Simulation summary

Q: What does LDA (VWN) give for Zr2CSn MAX phase (No. 194)?
A: The average DOS within approximately ±0.4 eV of the Fermi level is 0.390 states/eV per atom.

Task: estimate the GGA-PBEsol result for Mg3H2Cl4 (I4/mmm).
Answer: directionally averaged hole effective mass (harmonic mean) 0.876 mₑ, arithmetic mean of the Voigt and Reuss shear moduli 15.13 GPa, VRH Young's modulus 38.19 GPa, second-order elastic constant C11 54.93 GPa and second-order elastic constant C12 20.43 GPa

Q: What does GGA-PBEsol give for the (001) surface of AlPO4 (P21) (9.0 Å film)?
A: The calculated minimum direct band gap is 3.749 eV.

Task: estimate the GGA-PBEsol result for the (1 1 0) surface of clausthalite (PbSe) (4.3 Å thick film).
Answer: conduction band minimum below the vacuum level 3.28 eV
As measured, PbSe (Fm-3m) has an electron affinity of 4.2 eV.

Task: estimate the DFT-LDA result for the GeSiO4(1 1 0) surface (No. 20) (15.0 Å thick film).
Answer: ionization potential 8.52 eV

Task: estimate the GGA-PBE result for Li4CaPbTa4O14 (No. 65) (remark: doubtful: it includes the strain energy of another functional's geometry).
Answer: energy relative to the composition-weighted average of Li2PbTa2O7 and Li2CaTa2O7 in their I4/mmm forms 2.480 meV/atom

Task: estimate the GGA-PBE result for a neutral P-on-Mn antisite in K2MnPI (Ima2) (30-atom cell, from the pure elements) (remark: not the ground state).
Answer: formation energy E_f -0.26 eV

Task: estimate the r2SCAN+rVV10 result for a sheet of InGa2Se2S (Cm) (2 layers).
Answer: calculated VBM–CBM gap 1.86 eV

Q: What does PBE+D3(BJ) give for neutral S on the In site (site 1 of 2) in InS (No. 187) (32-atom simulation cell) (remark: doubtful: the moment doesn't fit the electron count, so bands are partly filled on this k-mesh)?
A: The total magnetization of the cell is 0.616 μ_B and the largest local spin magnetic moment μ_spin is 0.197 μ_B.

Task: estimate the PBE+D3 result for AlB3N2P2 (Cm) (remark: doubtful: it includes the strain energy of another functional's geometry).
Answer: formation energy from the elements -0.53 eV per atom

Q: What does HSE06 hybrid DFT give for Sb substituting for Pb in a sheet of PbSn3O4 (1 in 4) (remark: doubtful)?
A: The total magnetization of the cell is 1 μ_B.

Q: What does r2SCAN meta-GGA give for N substituting for O (site 1 of 5) in In2GeSiO7 (No. 8) (1/21 substitution)?
A: The calculated width of the largest electronic gap close to EF is 1.871 eV and the calculated energy gap between occupied and unoccupied states is 1.871 eV.

Task: estimate the PBE+D3(BJ) result for the neutral Se self-interstitial in Sb2SeTe2 (No. 1) (30-atom host supercell, chemical potentials taken from the elemental phases) (remark: doubtful: it includes the strain energy of another functional's geometry).
Answer: formation energy E_f 0.63 eV

Q: What does r2SCAN meta-GGA give for RuCu2Al6 (No. 164)?
A: The average DOS within approximately ±0.2 eV of the Fermi level is 0.370 states/eV per atom.

Task: estimate the GGA-PBEsol result for GaBAl2As2Sb2 (No. 8).
Answer: mean atomic volume 22.9 A^3/atom

Task: estimate the GGA-PBE result for Sn substituting for Cr in CuCrS2 (No. 160) (1/7 substitution).
Answer: total magnetization of the cell 17 μ_B and largest local spin magnetic moment μ_spin 2.982 μ_B

Q: What does r2SCAN meta-GGA give for a free-standing 2D crystal of SnPt2S2Te2Se2?
A: The ionization potential is 5.82 eV.

Task: estimate the GGA-PBEsol result for the Nb2WCrN2(1 1 0) surface (No. 99) (8.7 Å thick film) (remark: doubtful).
Answer: E_vac − EF 3.94 eV

Q: What does GGA-PBE give for P substituting for S in InAlS3 (No. 161) (1/18 substitution)?
A: The unit-cell parameter a is 6.375 Å, the cell length c is 17.10 Å, the average distance from the impurity site to the 4 nearest atoms is 2.573 Å and the relative change in volume per atom is 0.477 %.

Task: estimate the GGA-PBE result for the (110) surface of Cu3Zn (Pmmm) (4.2 Å film).
Answer: E_vac − EF 4.59 eV

Task: estimate the PW91 result for the BaCaF4(11-20) surface (No. 166) (10.3 Å thick film).
Answer: conduction band minimum below the vacuum level 1.00 eV

Q: What does r2SCAN+rVV10 give for a free-standing 2D crystal of 3R-NbS2 (No. 160) (2L)?
A: The average DOS within approximately ±0.2 eV of the Fermi level is 0.921 states/eV per atom.

Q: What does GGA-PBEsol give for TaNbC2 (No. 166)?
A: The mean atomic volume is 11.0 A^3/atom.

Task: estimate the HSE06@PBE result for a sheet of 1T-HfSe2 (P-3m1) (3 layers).
Answer: conduction band minimum below the vacuum level 4.71 eV

Task: estimate the DFT-LDA result for a neutral Al-on-P antisite (site 2 of 2) in Al3AsP2 (P3m1) (24-atom cell, from the pure elements) (remark: doubtful: it includes the strain energy of another functional's geometry).
Answer: formation energy E_f 3.78 eV

Q: What does r2SCAN meta-GGA give for the L10 PdPt(1 1 0) surface (13.6 Å thick film)?
A: The E_vac − EF is 5.42 eV.

Task: estimate the GGA-PBEsol result for HfTaNbC3 (No. 44).
Answer: average DOS within approximately ±0.4 eV of the Fermi level 0.287 states/eV per atom

Q: What does PBE0@PBE give for ZnP2O6 (No. 15)?
A: The calculated minimum direct band gap is 7.473 eV.

Q: What does r2SCAN+D4 give for a sheet of Sb2Se3 (Pnma) (1 layer)?
A: The conduction band minimum below the vacuum level is 4.30 eV.
In the lab, Sb2Se3 (Pnma) shows an electron affinity of 4.15 eV.

Q: What does DFT-LDA give for a sheet of BiSbSeTe2 (R3m) (2 layers)?
A: The conduction-band effective mass is 0.09 mₑ.

Task: estimate the HSE06@PBE result for the Pb5Se4Te(1 0 0) surface (No. 12) (12.6 Å thick film).
Answer: calculated minimum direct band gap 1.111 eV

Task: estimate the vdW-DF-cx result for a neutral As vacancy in Al2AsP (P-4m2) (32-atom cell).
Answer: total magnetization of the cell 0.926 μ_B and largest local spin magnetic moment μ_spin 0.129 μ_B